r2SCAN predicts that orthorhombic CaAgP (space group Pnma) (at a temperature of 300 K) has a frequency below which heat is carried (50%) of 43 cm-1 and a frequency below which heat is carried (90%) of 198 cm-1.
r2SCAN predicts that Sr3P6O6N8 (space group P-3) (at 300 K) has a frequency below which heat is carried (50%) of 66 cm-1 and a frequency below which heat is carried (90%) of 521 cm-1.
r2SCAN+rVV10 gives rhombohedral KNdS2 (space group R-3m) (at a temperature of 300 K) a frequency below which heat is carried (50%) of 65 cm-1 and a frequency below which heat is carried (90%) of 125 cm-1.
r2SCAN gives Sr6BiAl(BO3)6 (space group R-3) (at 300 K) a frequency below which heat is carried (50%) of 50 cm-1 and a frequency below which heat is carried (90%) of 157 cm-1.
r2SCAN+U gives orthorhombic AgMnPdO4 (space group Imma) (at a temperature of 600 K) a frequency below which heat is carried (50%) of 61 cm-1 and a frequency below which heat is carried (90%) of 316 cm-1.
r2SCAN predicts that hexagonal La3MnGaS7 (space group P6_3) (at a temperature of 300 K) has a frequency below which heat is carried (50%) of 35 cm-1 and a frequency below which heat is carried (90%) of 81 cm-1.
r2SCAN predicts that LiNbO3-type LiOsO3 (space group R3c) (at 600 K) has a frequency below which heat is carried (50%) of 76 cm-1 and a frequency below which heat is carried (90%) of 227 cm-1.
r2SCAN gives cubic praseodymium sesquioxide (Pr2O3) (space group Ia-3) (at a temperature of 300 K) a frequency below which heat is carried (50%) of 44 cm-1 and a frequency below which heat is carried (90%) of 105 cm-1.
r2SCAN gives Hf2FePtBi2 (space group I-42d) (at 300 K) a frequency below which heat is carried (50%) of 47 cm-1 and a frequency below which heat is carried (90%) of 107 cm-1.
r2SCAN+rVV10 gives orthorhombic LuSBr (space group Pmmn) (at a temperature of 300 K) a frequency below which heat is carried (50%) of 43 cm-1 and a frequency below which heat is carried (90%) of 120 cm-1.
r2SCAN gives tetragonal Sr2CuRhO6 (space group I4/m) (at a temperature of 300 K) a frequency below which heat is carried (50%) of 71 cm-1 and a frequency below which heat is carried (90%) of 332 cm-1.
r2SCAN+U predicts that rhombohedral Ba2La2NiTe2O12 (space group R-3) (at a temperature of 600 K) has a frequency below which heat is carried (50%) of 52 cm-1 and a frequency below which heat is carried (90%) of 147 cm-1.
r2SCAN predicts that rhombohedral Ba6Sc2W3O18 (space group R-3m) (at a temperature of 600 K) has a frequency below which heat is carried (50%) of 56 cm-1 and a frequency below which heat is carried (90%) of 298 cm-1.
r2SCAN predicts that TlPd3O4 (space group Fm-3m) (at 300 K) has a frequency below which heat is carried (50%) of 99 cm-1 and a frequency below which heat is carried (90%) of 252 cm-1.
r2SCAN+rVV10 predicts that tetragonal BiGaAlSe4 (space group P4/nnc) (at a temperature of 300 K) has a frequency below which heat is carried (50%) of 25 cm-1 and a frequency below which heat is carried (90%) of 130 cm-1.
r2SCAN predicts that Y2VO4(PO4) (space group I-4m2) (at 300 K) has a frequency below which heat is carried (50%) of 80 cm-1 and a frequency below which heat is carried (90%) of 186 cm-1.